Calculated properties

- amorphous In-Ga-Zn-O (In:Ga:Zn = 2:1:3), O atom (neighbours Zn at 2.06 Å (which has 4 O), Zn at 2.13 Å (5 O), In at 2.14 Å (5 O), In at 2.16 Å (6 O)), pristine, quenched model 4, 1 eV broadening, energies calibrated against the measured ZnO peak: r2SCAN with a full core hole (remark: such values missed their lab check; a learned potential made the glass) O K-edge absorption onset at a cross section of 0.25 Mb 531.10 eV, normalized first moment of the O K-edge XAS spectrum over 528–548 eV 538.41 eV, energy of the 1st of 3 peaks in the oxygen K-edge X-ray absorption spectrum 532.6 eV, position of the 2nd of 3 oxygen K-edge absorption peaks 540.2 eV, photon energy at the 3rd of 3 O K-edge absorption maxima 543.2 eV
- amorphous Ga-Zn-O with Ga:Zn = 2:1, O atom (neighbours Ga at 1.83 Å (which has 4 O), Ga at 1.84 Å (5 O), Zn at 2.16 Å (6 O)), pristine, quenched model 1, 1 eV broadening, energies calibrated against the measured ZnO peak: LAK with a full core hole on r2SCAN geometries (remark: such values missed their lab check; a learned potential made the glass) O K-edge absorption onset at a cross section of 0.25 Mb 532.51 eV, normalized first moment of the O K-edge XAS spectrum over 528–548 eV 538.95 eV, energy of the 1st of 3 peaks in the oxygen K-edge X-ray absorption spectrum 534.6 eV, position of the 2nd of 3 oxygen K-edge absorption peaks 538.9 eV, photon energy at the 3rd of 3 O K-edge absorption maxima 545.9 eV
- InGaZnO4 in a low-density amorphous state at 5.24 g/cm³, O atom (neighbours Ga at 1.86 Å (which has 3 O), Zn at 1.99 Å (4 O), In at 2.09 Å (5 O); 2.78 Å from the defect) at an O vacancy (charge 0; the missing O was bonded to 2 Ga and 1 Zn; nearest metals Ga at 1.3 Å, Ga at 1.5 Å, Zn at 3.1 Å, Ga at 3.9 Å and In at 3.9 Å), broadened by 1 eV, energy scale aligned to the experimental peak of ZnO: LAK with a full core hole on r2SCAN geometries (remark: such values missed their lab check; a learned potential made the glass) O K-edge absorption onset at a cross section of 0.25 Mb 531.22 eV, normalized first moment of the O K-edge XAS spectrum over 528–548 eV 538.42 eV, energy of the 1st of 2 peaks in the oxygen K-edge X-ray absorption spectrum 533.8 eV, position of the 2nd of 2 oxygen K-edge absorption peaks 537.5 eV
- amorphous Ga-Zn-O with Ga:Zn = 1:2, O atom (neighbours Ga at 1.92 Å (which has 4 O), Zn at 1.99 Å (4 O), Zn at 2.00 Å (4 O), Zn at 2.01 Å (4 O)), pristine, quenched model 7, 1 eV broadening, energies calibrated against the measured ZnO peak: r2SCAN with a full core hole (remark: such values missed their lab check; a learned potential made the glass) O K-edge absorption onset at a cross section of 0.25 Mb 532.50 eV, normalized first moment of the O K-edge XAS spectrum over 528–548 eV 538.85 eV, energy of the 1st of 3 peaks in the oxygen K-edge X-ray absorption spectrum 534.5 eV, position of the 2nd of 3 oxygen K-edge absorption peaks 537.2 eV, photon energy at the 3rd of 3 O K-edge absorption maxima 540.7 eV
- amorphous In-Ga-Zn-O (In:Ga:Zn = 2:3:1), O atom (neighbours Ga at 1.87 Å (which has 4 O), Zn at 1.93 Å (4 O), Zn at 2.00 Å (5 O), In at 2.38 Å (5 O)), pristine, quenched model 4, 1 eV broadening, energies calibrated against the measured ZnO peak: LAK with a full core hole on r2SCAN geometries (remark: such values missed their lab check; a learned potential made the glass) O K-edge absorption onset at a cross section of 0.25 Mb 532.60 eV, normalized first moment of the O K-edge XAS spectrum over 528–548 eV 538.56 eV, energy of the 1st of 3 peaks in the oxygen K-edge X-ray absorption spectrum 535.2 eV, position of the 2nd of 3 oxygen K-edge absorption peaks 543.7 eV, photon energy at the 3rd of 3 O K-edge absorption maxima 545.8 eV
- amorphous In-Ga-Zn-O (In:Ga:Zn = 2:1:1), O atom (of a hydroxyl; neighbours Ga at 1.89 Å (which has 4 O), Zn at 2.17 Å (5 O), In at 2.19 Å (5 O); H at 1.012 Å; 1.01 Å from the defect) at interstitial H (charge +1; as a hydroxyl; nearest metals Ga at 2.5 Å, In at 2.6 Å, In at 2.6 Å, Zn at 2.8 Å and In at 2.9 Å), broadened by 1 eV, energy scale aligned to the experimental peak of ZnO: r2SCAN with a full core hole (remark: such values missed their lab check; a learned potential made the glass) O K-edge absorption onset at a cross section of 0.25 Mb 533.75 eV, normalized first moment of the O K-edge XAS spectrum over 528–548 eV 539.93 eV, energy of the 1st of 2 peaks in the oxygen K-edge X-ray absorption spectrum 535.6 eV, position of the 2nd of 2 oxygen K-edge absorption peaks 539.6 eV
- amorphous In-Ga-Zn-O (In:Ga:Zn = 3:2:1), O atom (neighbours Ga at 1.86 Å (which has 4 O), Ga at 1.98 Å (5 O), In at 2.18 Å (6 O), In at 2.26 Å (5 O); 3.97 Å from the defect) at an O vacancy (charge 0; the missing O was bonded to 2 In and 1 Ga; nearest metals In at 1.7 Å, In at 1.9 Å, Ga at 2.6 Å, Ga at 3.1 Å and Ga at 3.4 Å), broadened by 1 eV, energy scale aligned to the experimental peak of ZnO: LAK with a full core hole on r2SCAN geometries (remark: such values missed their lab check; a learned potential made the glass) O K-edge absorption onset at a cross section of 0.25 Mb 532.74 eV, normalized first moment of the O K-edge XAS spectrum over 528–548 eV 538.83 eV, energy of the 1st of 3 peaks in the oxygen K-edge X-ray absorption spectrum 535.0 eV, position of the 2nd of 3 oxygen K-edge absorption peaks 539.0 eV, photon energy at the 3rd of 3 O K-edge absorption maxima 540.4 eV
- amorphous In-Zn-O with In:Zn = 5:1, O atom (neighbours In at 2.10 Å (which has 5 O), In at 2.16 Å (6 O), In at 2.23 Å (6 O), In at 2.38 Å (6 O)), quenched structure 7 without defects, reorganized into a lower-energy form, spectrum broadened by 1 eV, energy scale aligned using the measured ZnO peak: r2SCAN with half a core hole (remark: such values missed their lab check; a learned potential made the glass) O K-edge absorption onset at a cross section of 0.25 Mb 531.19 eV, normalized first moment of the O K-edge XAS spectrum over 528–548 eV 538.27 eV, energy of the 1st of 3 peaks in the oxygen K-edge X-ray absorption spectrum 533.4 eV, position of the 2nd of 3 oxygen K-edge absorption peaks 535.8 eV, photon energy at the 3rd of 3 O K-edge absorption maxima 539.6 eV